{"formula": "HfTi2O6 (hafnium titanium oxide)", "sg": "C2/m", "xc": "r²SCAN", "ρ_calc [g cm⁻³]": 5.08, "ΔE vs. competing phases [meV per atom]": 55, "E_coh [eV/atom]": 7.07}
{"formula": "Co2PdTe6 (cobalt palladium telluride)", "sg": "P-31m", "xc": "r²SCAN+rVV10", "ρ_calc [g cm⁻³]": 7.91, "ΔE vs. competing phases [meV per atom]": 7, "E_coh [eV/atom]": 3.51, "DOS(E_F) [per eV per atom]": 0.45}
{"formula": "Ti3Si2 (titanium silicide)", "sg": "P6_322", "xc": "r²SCAN", "ρ_calc [g cm⁻³]": 4.36, "ΔE vs. competing phases [meV per atom]": 53, "E_coh [eV/atom]": 5.43, "DOS(E_F) [per eV per atom]": 0.60}
{"formula": "KY2SbTe2", "sg": "P-3m1", "xc": "r²SCAN+rVV10", "ρ_calc [g cm⁻³]": 4.97, "ΔE vs. competing phases [meV per atom]": 8, "E_coh [eV/atom]": 4.47}
{"formula": "NaGdCl4 (sodium gadolinium chloride)", "sg": "P-1", "xc": "r²SCAN", "ρ_calc [g cm⁻³]": 3.47, "ΔE vs. competing phases [meV per atom]": -3, "E_coh [eV/atom]": 4.15}
{"formula": "Cs2AgAs (cesium silver arsenide)", "sg": "Cmcm", "xc": "r²SCAN+rVV10", "ρ_calc [g cm⁻³]": 5.24, "E_coh [eV/atom]": 2.44}
{"formula": "MgNb2O4 (magnesium niobium oxide)", "sg": "Pnnm", "xc": "r²SCAN", "ρ_calc [g cm⁻³]": 5.83, "ΔE vs. competing phases [meV per atom]": -10, "E_coh [eV/atom]": 6.46}
{"formula": "Dy7InI8Cl16", "sg": "P2", "xc": "optB86b-vdW", "ρ_calc [g cm⁻³]": 4.37, "ΔE vs. competing phases [meV per atom]": 55}
{"formula": "Zn5Ga10Ge5As4P16", "sg": "I-4", "xc": "r²SCAN", "ρ_calc [g cm⁻³]": 4.41, "ΔE vs. competing phases [meV per atom]": 5, "E_coh [eV/atom]": 3.41}
{"formula": "Zr2Co3Si", "sg": "R-3m", "xc": "r²SCAN", "ρ_calc [g cm⁻³]": 7.87, "ΔE vs. competing phases [meV per atom]": 63, "E_coh [eV/atom]": 5.51, "DOS(E_F) [per eV per atom]": 0.62}
{"formula": "Ba3Ca3Au2Si (barium calcium gold silicide)", "sg": "P-62m", "xc": "r²SCAN", "ρ_calc [g cm⁻³]": 5.26, "ΔE vs. competing phases [meV per atom]": 95, "E_coh [eV/atom]": 3.14, "DOS(E_F) [per eV per atom]": 0.87}
{"formula": "Sr2Be3Al2O8 (strontium beryllium aluminum oxide)", "sg": "Pmn2_1", "xc": "r²SCAN", "ρ_calc [g cm⁻³]": 3.87, "ΔE vs. competing phases [meV per atom]": 104, "E_coh [eV/atom]": 6.04}
{"formula": "LiZn2InO4", "sg": "I4/mmm", "xc": "r²SCAN", "ρ_calc [g cm⁻³]": 6.49, "ΔE vs. competing phases [meV per atom]": 63, "E_coh [eV/atom]": 4.00}
{"formula": "Li2Ni6O7 (lithium nickel oxide)", "sg": "Fm-3m", "xc": "r²SCAN", "ρ_calc [g cm⁻³]": 6.11, "ΔE vs. competing phases [meV per atom]": 112, "E_coh [eV/atom]": 4.61, "DOS(E_F) [per eV per atom]": 0.29}
{"formula": "Rb2Sr2Ca5", "sg": "Cmcm", "xc": "r²SCAN+rVV10", "ρ_calc [g cm⁻³]": 1.78, "ΔE vs. competing phases [meV per atom]": 31, "E_coh [eV/atom]": 1.82, "DOS(E_F) [per eV per atom]": 1.02}
{"formula": "LaMgNF2", "sg": "P4/mmm", "xc": "r²SCAN", "ρ_calc [g cm⁻³]": 5.57, "ΔE vs. competing phases [meV per atom]": 177, "E_coh [eV/atom]": 5.24}
{"formula": "Cs2Ir5O10 (cesium iridium oxide)", "sg": "P-1", "xc": "r²SCAN", "ρ_calc [g cm⁻³]": 7.88, "ΔE vs. competing phases [meV per atom]": 55, "E_coh [eV/atom]": 4.83, "DOS(E_F) [per eV per atom]": 0.63}
{"formula": "SrMgZn3Se5 (strontium magnesium zinc selenide)", "sg": "P2_13", "xc": "r²SCAN+rVV10", "ρ_calc [g cm⁻³]": 4.77, "ΔE vs. competing phases [meV per atom]": 99, "E_coh [eV/atom]": 3.40}
{"formula": "Ca16La7Sb8AsO48", "sg": "P1", "xc": "r²SCANh", "ρ_calc [g cm⁻³]": 5.14, "ΔE vs. competing phases [meV per atom]": 76}
{"formula": "Sc3C2 (scandium carbide)", "sg": "C2/m", "xc": "r²SCAN", "ρ_calc [g cm⁻³]": 3.34, "ΔE vs. competing phases [meV per atom]": 45, "E_coh [eV/atom]": 6.04, "DOS(E_F) [per eV per atom]": 0.19}
{"formula": "KVO2(SO4)·3H2O", "sg": "P21", "xc": "r²SCAN+rVV10", "ρ_calc [g cm⁻³]": 2.49, "ΔE vs. competing phases [meV per atom]": 1, "E_coh [eV/atom]": 4.30}
{"formula": "CaSc2SiS2", "sg": "Cmcm", "xc": "r²SCAN", "ρ_calc [g cm⁻³]": 3.16, "ΔE vs. competing phases [meV per atom]": 37, "E_coh [eV/atom]": 5.24, "DOS(E_F) [per eV per atom]": 0.31}
{"formula": "MgNiPt4Zn4", "sg": "P-1", "xc": "r²SCAN", "ρ_calc [g cm⁻³]": 13.39, "ΔE vs. competing phases [meV per atom]": 20, "E_coh [eV/atom]": 4.10, "DOS(E_F) [per eV per atom]": 0.24}
{"formula": "CsCdP", "sg": "Cmcm", "xc": "r²SCAN", "ρ_calc [g cm⁻³]": 4.04, "ΔE vs. competing phases [meV per atom]": 111, "E_coh [eV/atom]": 2.07}
{"formula": "HfTe6 (hafnium telluride)", "sg": "C2/m", "xc": "r²SCAN+D4", "ρ_calc [g cm⁻³]": 6.73, "ΔE vs. competing phases [meV per atom]": 4, "DOS(E_F) [per eV per atom]": 0.01}
{"formula": "AuGa15As15I", "sg": "Pm", "xc": "r²SCANh", "ρ_calc [g cm⁻³]": 5.55}
{"formula": "Bi6TiO14 (bismuth titanium oxide)", "sg": "R32", "xc": "r²SCAN", "ρ_calc [g cm⁻³]": 8.08, "ΔE vs. competing phases [meV per atom]": 80, "E_coh [eV/atom]": 4.11, "DOS(E_F) [per eV per atom]": 0.19}
{"formula": "MgFeGe2O6", "sg": "C2/c", "xc": "r²SCAN+U", "ρ_calc [g cm⁻³]": 4.79, "ΔE vs. competing phases [meV per atom]": 9}
{"formula": "Co2AlGe2 (cobalt aluminum germanide)", "sg": "P-3m1", "xc": "r²SCAN", "ρ_calc [g cm⁻³]": 7.28, "ΔE vs. competing phases [meV per atom]": 81, "E_coh [eV/atom]": 4.34, "DOS(E_F) [per eV per atom]": 0.34}
{"formula": "YO (yttrium oxide)", "sg": "Fm-3m", "xc": "r²SCAN", "ρ_calc [g cm⁻³]": 6.32, "ΔE vs. competing phases [meV per atom]": 233, "E_coh [eV/atom]": 6.47, "DOS(E_F) [per eV per atom]": 0.39}
{"formula": "Ag3S2O7", "sg": "P-1", "xc": "r²SCAN", "ρ_calc [g cm⁻³]": 4.83, "ΔE vs. competing phases [meV per atom]": 31, "E_coh [eV/atom]": 3.85}
{"formula": "Ti5CuAl4 intermetallic", "sg": "P4/m", "xc": "r²SCAN", "ρ_calc [g cm⁻³]": 4.33, "ΔE vs. competing phases [meV per atom]": 16, "E_coh [eV/atom]": 4.55, "DOS(E_F) [per eV per atom]": 0.50}